First-principles data

crystal & space group & system & method & result \\
\hline
Rh$_2$La$_5$Ge & Fmmm & neutral Ge antisite on the Rh site, supercell size: 32 atoms & r2SCAN meta-GGA & DOS within ~0.4 eV of E$_F$ 0.813 states/eV per atom \\
W$_3$NbS$_6$Se$_2$ & Imm2 & neutral W monovacancy (next to 3 S and 3 Se), supercell size: 24 atoms & GFN1-xTB (tight binding) & DOS within ~0.4 eV of E$_F$ 0.525 states/eV per atom \\
BaSnRhGe2 & Fmm2 & - & r2SCAN meta-GGA & DOS within ~0.4 eV of E$_F$ 0.406 states/eV per atom; modulus of rigidity (Hill average) 38.37 GPa; Young's modulus (Voigt–Reuss–Hill average) 99.27 GPa; isotropic Poisson ratio (VRH) 0.293; longitudinal sound speed in the polycrystalline material 4.247 km/s; v$_t$ (polycrystal) 2.296 km/s \\
Ga$_2$PtZr & Pnma & neutral Pt monovacancy, supercell size: 32 atoms & r2SCAN meta-GGA & DOS within ~0.4 eV of E$_F$ 0.304 states/eV per atom \\
MoTa$_2$Zr$_2$C$_5$ & C2/m & - & r2SCAN meta-GGA & DOS within ~0.4 eV of E$_F$ 0.275 states/eV per atom \\
PtMn$_3$Nb$_2$ & R$\bar{3}$m & Au on the Pt site, substitution level 1/4 & DFT-LDA & DOS within ~0.4 eV of E$_F$ 1.199 states/eV per atom \\
CrFe4Rh & F-43m & - & r2SCAN meta-GGA & DOS within ~0.4 eV of E$_F$ 0.935 states/eV per atom; spin polarization near the Fermi level 40.84 %; largest on-site spin moment 3.208 μB \\
ZnPt$_9$La$_3$B$_2$ & P$\bar{3}$m1 & P on the B site, substitution level 1/4 & HSE06 hybrid DFT & DOS within ~0.4 eV of E$_F$ 0.214 states/eV per atom \\